DFT results

Calculations on Ca3Cu2O4Cl2 (space group I4/mmm) (double counting: following, kelvin: 600) with PBEsol+DMFT at 600 K, paramagnetic yield a local magnetic moment at long times in dynamical mean-field theory of 0.8 μ_B and a largest DMFT instantaneous on-site magnetic moment (z component) of 0.91 μ_B.